Task: estimate the RPBE result for a lone Pd adatom at a step of V(110) whose edge runs along a close-packed row (remark: the same calculation in r2SCAN+rVV10 missed its lab check on metal adatoms; the program warned about an electronic state).
Answer: step-foot adsorption energy, E_ads = E(slab+atom) − E(slab) − E(atom) -4.458 eV

Task: estimate the r²SCAN+rVV10 result for a single Ag atom adsorbed at an A-type, square-microfaceted step of Al(111) (remark: this method missed its lab check on metal adatoms).
Answer: step-foot adsorption energy, E_ads = E(slab+atom) − E(slab) − E(atom) -3.151 eV